First-principles data

We ran RPBE ΔSCF on r²SCAN+rVV10 geometries on a surface Ru atom (bonded to H, O and 9 Ru; 1.1 Å below the adsorbate-free surface's top heavy atom; one of 2 alike) beside reacted SiH3(NiPr2) (split into C6H14NSi (on O and Ru) and 3 × H (on Ru)) on (2×2)-O/Ru(0001) (0.25 ML, hcp hollow) (coverage 0.99 × 10¹⁴ cm⁻²) (remark: its lab check passed, but had no case like this; other products may be lower) and found that its Fermi-referenced Ru 3d5/2 XPS binding energy calibrated to a single measured peak is 279.99 eV and its Ru 3d5/2 core-level shift with respect to the substrate line is -0.01 eV.